{"formula": "NbMoGa6", "sg": "P4/mmm", "case": "lattice fixed to that of NbMoAl6", "xc": "MACE-MPA-0 (machine-learned potential)", "single-crystal elastic constant C44 [GPa]": 84.98, "Poisson's ratio (Voigt–Reuss–Hill average)": 0.294, "longitudinal acoustic velocity (polycrystalline average) [km s⁻¹]": 5.671, "shear sound speed (polycrystalline) [km s⁻¹]": 3.064, "ΘD (elastic) [K]": 412.8}
{"formula": "C5H5ClIN", "sg": "P21/m", "xc": "rVV10", "remark": "doubtful", "directionally averaged hole effective mass (harmonic mean) [mₑ]": 2.909}
{"formula": "LiMgPtBi", "sg": "F-43m", "xc": "BLYP", "remark": "without LO-TO splitting", "highest optical phonon frequency at Γ [cm⁻¹]": 286}
{"formula": "Cr4WC4N", "sg": "R-3m", "xc": "HSE", "remark": "doubtful: it includes the strain energy of another functional's geometry", "ΔEf [eV atom⁻¹]": 0.12}
{"formula": "W2Zr3N5", "sg": "P-6m2", "xc": "DFT-LDA", "remark": "doubtful: it includes the strain energy of another functional's geometry", "ΔEf [eV atom⁻¹]": -1.60}
{"formula": "CrCu2ZnN", "sg": "P4/mmm", "xc": "r²SCAN", "remark": "doubtful", "single-crystal elastic constant C44 [GPa]": 51.84, "Poisson's ratio (Voigt–Reuss–Hill average)": 0.316, "longitudinal acoustic velocity (polycrystalline average) [km s⁻¹]": 5.473, "shear sound speed (polycrystalline) [km s⁻¹]": 2.840, "ΘD (elastic) [K]": 414.2}
{"formula": "RhCuAl4", "sg": "C2/m", "xc": "MS2", "density of states N(E) averaged over approximately EF ± 0.2 eV [states/eV per atom]": 0.296}
{"formula": "Mg2SiS4", "sg": "P-3m1", "case": "uniaxial strain ∥ [11-20]: -1%", "xc": "HSE", "average electron effective mass [mₑ]": 0.33}